Simulation summary

Q: What does r2SCAN+SOC give for Hf2FeCo2IrAl2 (space group P-4m2)?
A: The orbital moments (spins along [1 −1 0], Fe) is 0.017 μB, the orbital moments (spins along [1 −1 0], Ir) is 0.012 μB, the orbital moments (spins along c, Fe) is 0.014 μB and the orbital moments (spins along c, Ir) is 0.011 μB.

Task: estimate the r2SCAN+SOC result for Cu2FeGa (space group P4/mmm).
Answer: orbital moments (spins along c, Fe) 0.049 μB, orbital moments (spins along c, Ga) -0.005 μB, orbital moments (spins along a, Fe) 0.046 μB and orbital moments (spins along a, Ga) -0.001 μB

Task: estimate the r2SCAN+SOC result for KOsCl6 (space group R-3).
Answer: orbital moments (spins along c, Os) -0.019 μB, orbital moments (spins along c, Cl) 0.015 μB, orbital moments (spins along a, Os) -0.021 μB and orbital moments (spins along a, Cl) 0.013 μB

Task: estimate the r2SCAN+SOC result for Ni3Ir2Pt2 (space group C2/m).
Answer: orbital moments (spins along [0.20 0 1], Ir) 0.053 μB, orbital moments (spins along [0.20 0 1], Pt) 0.072 μB, orbital moments (spins along b, Ir) 0.070 μB and orbital moments (spins along b, Pt) 0.081 μB

Q: What does r2SCAN+SOC give for Hf2FeAu (space group P4/mmm)?
A: The orbital moments (spins along c, Hf) is -0.032 μB and the orbital moments (spins along a, Hf) is -0.033 μB.

Task: estimate the r2SCAN+SOC result for La2Co2Ge (space group C2/c).
Answer: orbital moments (spins along [0.18 0 1], La) -0.013 μB, orbital moments (spins along [0.18 0 1], Co) 0.070 μB, orbital moments (spins along [1 0 0.04], La) -0.003 μB and orbital moments (spins along [1 0 0.04], Co) 0.076 μB

Q: What does r2SCAN+SOC give for Mn2Fe7 (space group P-3m1)?
A: The orbital moments (spins along c, Mn) is -0.003 μB and the orbital moments (spins along a, Mn) is -0.002 μB.

Task: estimate the r2SCAN+SOC result for LaMn2Al9 (space group P6/mmm).
Answer: orbital moments (spins along c, Mn) 0.016 μB and orbital moments (spins along a, Mn) 0.018 μB

Task: estimate the r2SCAN+SOC result for V3AuN (space group Cmmm).
Answer: orbital moments (spins along c, Au) 0.009 μB

Q: What does r2SCAN+SOC give for Hf2CoGa (space group P2_1/m)?
A: The orbital moments (spins along [1 0 0.31], Co) is 0.063 μB.

Task: estimate the r2SCAN+SOC result for Hf3FeGa3Ge2 (space group P-62m).
Answer: orbital moments (spins along c, Hf) -0.010 μB, orbital moments (spins along c, Fe) 0.051 μB, orbital moments (spins along [120], Hf) 0.007 μB and orbital moments (spins along [120], Fe) 0.050 μB

Task: estimate the r2SCAN+SOC result for RbGdS2 (space group R-3m).
Answer: orbital moments (spins along [0.12 0.23 1], Gd) 0.018 μB and orbital moments (spins along a, Gd) 0.017 μB

Q: What does r2SCAN+SOC give for BaCrS2 (space group P4/nmm)?
A: The orbital moments (spins along a, Cr) is -0.011 μB.

Task: estimate the r2SCAN+SOC result for MnRh5 (space group Amm2).
Answer: orbital moments (spins along [021], Mn) 0.027 μB and orbital moments (spins along [0 1 −0.08], Mn) 0.031 μB

Task: estimate the r2SCAN+SOC result for PtCrSnO6 (space group P4_2nm).
Answer: orbital moments (spins along a, Pt) 0.010 μB

Q: What does r2SCAN+SOC give for Sc6Mg2Fe (space group Amm2)?
A: The orbital moments (spins along b, Fe) is 0.042 μB and the orbital moments (spins along c, Fe) is 0.041 μB.